First-principles data

At the HSE06 hybrid DFT level, an indium–oxygen divacancy in IGZO (InGaZnO4) (space group P2/m) (In and O sites in an ordered cation arrangement, the In site with 6 O neighbours (mean distance 2.19 Å), the O site with 3 In + 1 Zn (mean distance 2.12 Å), net moment of 1 μB in charge state +2 and 2 μB in charge state +1, taking the metastable configuration of charge state +2) (remark: may be a broken-symmetry spin state; one charge is never the lowest (negative U); one charge would lose its carrier to a band; from an extrapolated curve; such values missed their lab check) shows a reorganization energy in charge state +2, from the optimized geometry of charge state +1 of 0.69 eV and a dimensionless Huang–Rhys coupling constant S for the defect relaxing in charge state +2 from its charge +1 geometry of 22. At the transition-state theory on HSE06-D3(BJ)//r2SCAN+rVV10 level, the reaction SiCl4 → SiCl3* + Cl* on dried non-crystalline SiO2 featuring exposed, strained Si sites and free OH groups at an areal density of 1.4 nm⁻² (at a gas pressure of 10 Pa, in a 1.45 nm² simulation cell) (remark: r2SCAN+rVV10 missed its lab check on sticking probabilities; one patch of a glass that a learned potential made; the slab has a lower form; with estimated vibrations) shows a common logarithm of the net per-site reaction rate in s⁻¹ at 150 °C, competition from other reactions ignored of -4.9, a common logarithm of the net per-site reaction rate in s⁻¹ at 250 °C, competition from other reactions ignored of -4.0, a common logarithm of the net per-site reaction rate in s⁻¹ at 350 °C, competition from other reactions ignored of -3.3 and a common logarithm of the net per-site reaction rate in s⁻¹ at 450 °C, competition from other reactions ignored of -2.9.